DFT results

ωB97M-V/SMD//B3LYP-D4 with no outer waters gives the [Fe(C<sub>5</sub>H<sub>7</sub>O<sub>2</sub>)(OH)(H<sub>2</sub>O)<sub>2</sub>] species in an aqueous medium (distorted trigonal bipyramidal, quintet, ligand bound by 2 carbonyl O; ligand, in any protonation state: acetylacetonate) a net atomic charge of iron from intrinsic atomic orbitals of 1.39 e, an intrinsic atomic orbital charge on the acetylacetonate ligand of -0.75 e, a sum of IAO atomic charges over the OH ligand of -0.78 e, an IAO group charge averaged over the water ligands of 0.07 e, a max q<sub>IAO</sub>(H) of 0.432 e and a spin population at the Fe center of 3.75.